First-principles data

crystal; system; method; remark; parent-crystal ΔE vs. bulk monoclinic (P21/c) [meV per cation]
isolated slab with 2 metal-atom layers built from bulk ferroelectric Pca21 HfO₂ in the (100) orientation; polar direction c, at the film's own equilibrium in-plane lattice, areas of the bulk-truncated cell, no surface passivation; PBEsol on r2SCAN+rVV10 geometries; not checked against measurements; 60.0
isolated slab with 8 metal-atom layers built from bulk ferroelectric Pca21 ZrO₂ in the (011) orientation; polar axis along c, 1 × (O → 2 F) per face per 38 Å² cell, face polarity as cut; one-shot HSE06 on r2SCAN+rVV10 orbitals and geometries; not checked against measurements; 62.4
a free-standing (101) film of 5 cation layers cut from tetragonal (P42/nmc) Hf0.5Zr0.5O2; indexed on a 3.6 × 3.6 × 5.2 Å cell, Hf and Zr in alternate planes, with 1 NH3 taken up on each face per 45 Å² cell; PBEsol on r2SCAN+rVV10 geometries; not checked against measurements; 106.6